Crystal & Symmetry & System & Theory & Remark & Result \\
\hline
Cd$_{3}$HgS$_{4}$ & #215 & - & AM05 & - & E$_{form}$ -0.53 eV per atom \\
Sr$_{2}$AuO$_{2}$Cl & #166 & - & r²SCAN & - & electron effective mass 0.64 mₑ \\
Zr$_{3}$S$_{4}$Te$_{2}$ & #164 & +0.5% biaxial strain parallel to (0001) & r²SCAN+rVV10 & without LO-TO splitting & highest Γ-point phonon frequency 319 1/cm \\
SrAl$_{2}$C$_{2}$ & #164 & -0.5% biaxial strain parallel to (0001) & PBEsol & - & softest optical mode frequency at q = 0 (negative if unstable) 143.4 1/cm; direction-averaged lattice contribution to the thermal conductivity at 300 K 20.49 W m⁻¹ K⁻¹; phonon thermal conductivity perpendicular to the c-axis at 300 K 24.00 W m⁻¹ K⁻¹; phonon thermal conductivity along the c-axis at 300 K 13.47 W m⁻¹ K⁻¹; orientation-averaged phonon thermal conductivity at 300 K for isotopically pure material 20.65 W m⁻¹ K⁻¹ \\
AgGa$_{3}$As$_{2}$Te$_{2}$ & #115 & - & PET-OMAD-S (machine-learned potential) & - & K$_{0}$ 54 GPa \\
GaInF4 & C2/c & - & r²SCAN & - & average Ga-site bond length (6 nearest neighbors) 1.902 Å \\
In$_{2}$Al$_{2}$As$_{3}$Bi & #160 & - & PET-MAD-S 1.6 (machine-learned potential) & without LO-TO splitting & highest Γ-point phonon frequency 367 1/cm \\
MgHgS$_{2}$ & #160 & - & evGW@r²SCAN & - & computed minimum direct band gap 1.974 eV \\
Na2MgZrSe4 & P2/m & - & PBEsol & - & computed minimum direct band gap 0.629 eV \\
MgLi$_{2}$SnSSe$_{3}$ & #8 & - & PBEsol & - & K$_{0}$ 36 GPa \\
zinc metagermanate (ZnGeO$_{3}$) & #15 & - & MACE-MPA-0 (machine-learned potential) & - & E$_{form}$ -1.71 eV per atom \\
tin(IV) nitride (Sn$_{3}$N$_{4}$) & #166 & - & LDA & - & volume per atom 12.9 Å^3/atom \\
Li$_{2}$CaOSe & #123 & - & PBEsol & - & electron effective mass 0.38 mₑ \\
Sr$_{2}$RuGaN & #123 & - & optPBE-vdW & - & E$_{form}$ -0.48 eV per atom \\
Fr2AgGaF6 & Fm-3m, #225 & -0.75% (111) biaxial strain & HSE06+BSE & - & electron–hole binding energy of the lowest direct excitonic state 2.186 eV; 589 nm refractive index with excitonic contributions included 1.620 \\
MoNi$_{2}$Al & #123 & - & PBEsol & - & K$_{0}$ 213 GPa \\
Al$_{3}$P$_{2}$Sb & #115 & - & HSE06 & - & volume per atom 23.2 Å^3/atom \\
In$_{3}$Al$_{4}$P$_{7}$ & #160 & ε_[1-100] = +3.6%, uniaxial & PBEsol+D3(BJ) & - & volume per atom 22.5 Å^3/atom \\
TiZn2Si & P4/mmm & - & r²SCAN & - & ρ(300 K) 8.2 μΩ·cm \\
Al$_{3}$GaP$_{2}$Sb$_{2}$ & #6 & - & r²SCAN & - & electron effective mass 0.41 mₑ \\
NaLi$_{2}$Lu$_{3}$S$_{6}$ & #12 & - & PET-OMat-S (machine-learned potential) & - & polycrystalline shear wave velocity 2.459 km/s; Debye characteristic temperature from elastic data 297.5 K \\
InGaBP3 & P3m1 & -0.5% biaxial strain in the (0001) plane & WC & - & computed electronic band gap 0.23 eV \\
GeNb3C3Sn & R3m & - & HSE06 & without LO-TO splitting & highest Γ-point phonon frequency 636 1/cm \\
AlPt$_{2}$In & #25 & - & BEEF-vdW & - & softest optical mode frequency at q = 0 (negative if unstable) 11.94 1/cm \\
ZnAl$_{2}$SnN$_{4}$ & #121 & - & HSE06 & - & K$_{0}$ 183 GPa \\
Sr$_{2}$Cu$_{2}$Ag & #71 & - & PET-OMAD-S (machine-learned potential) & without LO-TO splitting & highest Γ-point phonon frequency 177 1/cm \\
Ag$_{3}$PdNi & #10 & at p = 8 GPa & EAM (force field) & - & softest optical mode frequency at q = 0 (negative if unstable) 53.20 1/cm \\
Cu$_{2}$GaScS$_{4}$ & #121 & - & PBEsol & without LO-TO splitting & highest Γ-point phonon frequency 371 1/cm \\
CdZn$_{2}$Se$_{3}$ & #9 & - & PET-MAD-S 1.6 (machine-learned potential) & - & volume per atom 24.6 Å^3/atom \\
LN-type zinc metastannate & - & +3% biaxial strain parallel to (11-20) & r²SCAN & without LO-TO splitting & highest Γ-point phonon frequency 671 1/cm \\
ScBiSe & #139 & - & SOGGA11 & - & elastic tensor component C$_{44}$ 14.07 GPa; Poisson's ratio from the Hill-averaged bulk and shear moduli 0.326; longitudinal acoustic velocity (polycrystalline average) 3.727 km/s; polycrystalline shear wave velocity 1.894 km/s; Debye characteristic temperature from elastic data 216.8 K \\
Cd5S2Se2Te & R3m & - & r²SCAN & - & electron effective mass 0.10 mₑ \\